Formula  Case  Functional  Remark  Result
a-SiCN:H (39 at.% H, Si₃₆N₂₂C₂₈H₅₄)  reaction Si-H + H2O → Si-OH + H2 of one molecule with one Si-H bond, for a single site chosen for its low-energy transition state, bond length 1.49 Å, the Si under attack bound to 1 H, 2 N and 1 C and the departing H to 1 Si  r²SCAN+rVV10  this method missed its lab check on reaction energies; the glass is a bond-switching model  reaction free energy (25 °C, 1 bar of each gas, by-product in the gas phase) -1.19 eV; reaction free energy (400 °C, 1 bar of each gas, by-product in the gas phase) -1.07 eV; reaction free energy (900 °C, 1 bar of each gas, by-product in the gas phase) -0.96 eV
amorphous SiN:H network in which H makes up 20% of the atoms (Si₄₄N₆₂H₂₆ cell)  reaction Si-H + H2O → Si-OH + H2 of one molecule with one Si-H bond, one 1.48 Å bond taken as typical, bond lengths at the attacked Si: 1.48 Å to H and 1.74, 1.75, 1.78 Å to N, outgoing H attached to 1 Si  r²SCAN+rVV10  this method missed its lab check on reaction energies; the glass is a bond-switching model  reaction free energy (25 °C, 1 bar of each gas, by-product in the gas phase) -1.18 eV; reaction free energy (400 °C, 1 bar of each gas, by-product in the gas phase) -1.06 eV; reaction free energy (900 °C, 1 bar of each gas, by-product in the gas phase) -0.95 eV
amorphous HfAl2O5  reaction Hf-O + HF → Hf-F + H-O of one molecule with one Hf-O bond, at one 2.29 Å bond picked as typical, with the attacked Hf bonded to 7 O, and the leaving O to 3 Hf at angles of 94° and 103° to the bond  r²SCAN+rVV10  this method missed its lab check on reaction energies; a learned potential made the glass; other bonds change too; the search is unsure in glasses with a metal; the molecule falls apart with no barrier  ΔrG at 25 °C and gas partial pressures of 1 bar each -0.21 eV; ΔrG at 400 °C and gas partial pressures of 1 bar each 0.39 eV; ΔrG at 900 °C and gas partial pressures of 1 bar each 1.16 eV
amorphous-phase Hf₂Si₂O₅N₂  reaction Hf-O + H2O → Hf-OH + H-O of one molecule with one Hf-O bond, one typical site, r(Hf–O) = 2.36 Å, CN of attacked Hf = 6 O + 1 N, CN of leaving O = 3 Hf, θ(Hf–O–Hf) = 91°, 124° from the reacting bond  r²SCAN+rVV10  this method missed its lab check on reaction energies; a learned potential made the glass; other bonds change too; the search is unsure in glasses with a metal  ΔrG at 25 °C and gas partial pressures of 1 bar each 1.35 eV; ΔrG at 400 °C and gas partial pressures of 1 bar each 2.00 eV; ΔrG at 900 °C and gas partial pressures of 1 bar each 2.82 eV
amorphous SiOCN with 11% H (modelled as Si40O40N18C10H14)  reaction Si-N + HCl → Si-Cl + H-N of one molecule with one Si-N bond, at one 1.69 Å bond picked for a low transition state, with the attacked Si bonded to 2 O and 2 N, and the leaving N to 1 H and 2 Si at angles of 117° and 135° to the bond  r²SCAN+rVV10  this method missed its lab check on reaction energies; the glass is a bond-switching model; the attacked bond doesn't fully break  ΔrG at 25 °C and gas partial pressures of 1 bar each 0.12 eV; ΔrG at 400 °C and gas partial pressures of 1 bar each 0.71 eV; ΔrG at 900 °C and gas partial pressures of 1 bar each 1.47 eV
amorphous silicon oxycarbide with 9% C and no H (modelled as Si42C10O64)  reaction Si-O + HCl → Si-Cl + H-O of one molecule with one Si-O bond, at one 1.65 Å bond picked for a low transition state, with the attacked Si bonded to 3 O and 1 C, and the leaving O to 2 Si at an angle of 92° to the bond  r²SCAN+rVV10  this method missed its lab check on reaction energies; the glass is a bond-switching model  ΔrG at 25 °C and gas partial pressures of 1 bar each 0.19 eV; ΔrG at 400 °C and gas partial pressures of 1 bar each 0.74 eV; ΔrG at 900 °C and gas partial pressures of 1 bar each 1.45 eV
Si-rich a-SiN:H with 13 at.% H (Si₅₂N₅₆H₁₆ model)  reaction Si-N + H2O → Si-OH + H-N of one molecule with one Si-N bond, at one 1.75 Å bond picked for a low transition state, with the attacked Si bonded to 3 N and 1 Si, and the leaving N to 1 H and 2 Si at angles of 109° and 123° to the bond  r²SCAN+rVV10  this method missed its lab check on reaction energies; the glass is a bond-switching model; the attacked bond doesn't fully break  ΔrG at 25 °C and gas partial pressures of 1 bar each -0.54 eV; ΔrG at 400 °C and gas partial pressures of 1 bar each 0.08 eV; ΔrG at 900 °C and gas partial pressures of 1 bar each 0.88 eV
amorphous Y2Si2O7  reaction Y-O + H2O → Y-OH + H-O of one molecule with one Y-O bond, at one 2.39 Å bond picked for a low transition state, with the attacked Y bonded to 8 O, and the leaving O to 1 Si and 2 Y at angles of 92° and 112° to the bond  r²SCAN+rVV10  this method missed its lab check on reaction energies; a learned potential made the glass; other bonds change too; the search is unsure in glasses with a metal; the molecule falls apart with no barrier  ΔrG at 25 °C and gas partial pressures of 1 bar each -0.82 eV; ΔrG at 400 °C and gas partial pressures of 1 bar each -0.16 eV; ΔrG at 900 °C and gas partial pressures of 1 bar each 0.69 eV
amorphous carbon-doped silicon oxide (SiCOH) with a methyl/Si molar ratio of two thirds (represented by Si₂₇C₁₈O₄₅H₅₄)  reaction Si-O + H2 → Si-H + H-O of one molecule with one Si-O bond, a single typical 1.64 Å bond between the attacked Si (bound to 3 O, 1 C) and the leaving O (bound to 2 Si, bond angle 134°)  r²SCAN+rVV10  this method missed its lab check on reaction energies; the glass is a bond-switching model  ΔrG at 25 °C and gas partial pressures of 1 bar each 1.70 eV; ΔrG at 400 °C and gas partial pressures of 1 bar each 2.15 eV; ΔrG at 900 °C and gas partial pressures of 1 bar each 2.75 eV
phosphosilicate glass with one P to eight Si (modelled as Si32P4O74)  reaction P-O + H2O → P-OH + H-O of one molecule with one P-O bond, at one 1.58 Å bond picked for a low transition state and for a low product, with the attacked P bonded to 4 O, and the leaving O to 1 P and 1 Si at an angle of 147° to the bond  r²SCAN+rVV10  this method missed its lab check on reaction energies; the glass is a bond-switching model; other bonds change too  ΔrG at 25 °C and gas partial pressures of 1 bar each -0.27 eV; ΔrG at 400 °C and gas partial pressures of 1 bar each 0.36 eV; ΔrG at 900 °C and gas partial pressures of 1 bar each 1.16 eV
amorphous-phase HfO₂  reaction Hf-O + H2 → Hf-H + H-O of one molecule with one Hf-O bond, for a single typical 2 Å bond, target Hf 5-fold coordinated by O, leaving O 4-fold by Hf at 102°, 108° and 123° to the bond  r²SCAN+rVV10  this method missed its lab check on reaction energies; a learned potential made the glass; other bonds change too; the search is unsure in glasses with a metal; the attacked bond doesn't fully break  ΔrG at 25 °C and gas partial pressures of 1 bar each 2.14 eV; ΔrG at 400 °C and gas partial pressures of 1 bar each 2.68 eV; ΔrG at 900 °C and gas partial pressures of 1 bar each 3.41 eV
hydrogenated amorphous silicon carbonitride (SiCN:H) with 21% H (modelled as Si46N32C26H28)  reaction Si-C + HF → Si-F + H-C of one molecule with one Si-C bond, at one 1.96 Å bond picked for a low transition state, with the attacked Si bonded to 1 N and 3 C, and the leaving C to 4 Si at angles of 85°, 110° and 132° to the bond  r²SCAN+rVV10  this method missed its lab check on reaction energies; the glass is a bond-switching model; this glass's gap and easiest reactions may be those of defects  ΔrG at 25 °C and gas partial pressures of 1 bar each -0.39 eV; ΔrG at 400 °C and gas partial pressures of 1 bar each 0.21 eV; ΔrG at 900 °C and gas partial pressures of 1 bar each 1.00 eV